Computed values

Formula, Symmetry, Case, Functional, E_strain [meV per atom], Mean in-plane stress σ∥ (positive = tensile) [GPa]
BeZn3Te4, I-42m, +2% biaxial strain in the (001) plane, PET-OMAD-S+D3(BJ) (machine-learned potential), 4.514, 1.377